Computed values

Compound & Symmetry & System & Functional & Remark & Isotropic ²⁹Si hyperfine coupling a [MHz] & Axial ²⁹Si hyperfine coupling b (A∥ = a + 2b) [MHz] \\
\hline
4H-SiC & P63mc & Cl on C's site next to Mg on Si's site, 4H polytype, charge 0, spin 1/2, on the hexagonal site of C and the quasi-cubic site of Si, about C1 symmetry, nucleus: Si with 4 C at 1.88 to 1.89 Å and 1 Si at 2.61 Å, 2.61 Å from the atom with the most spin & PBEsol on HSE06 geometries & the isotropic part lacks core polarization & -32.7 & -1.44 \\